DFT results

C (Fd-3m), B on C's site next to interstitial C, charge 0, C1 but nearly Cs symmetry; RPBE at r2SCAN's lattice; shortest C–C bond length at the defect: 1.264 Å; interatomic distance d_B–C from the defect B, averaged over 3 adjacent C atoms: 1.555 Å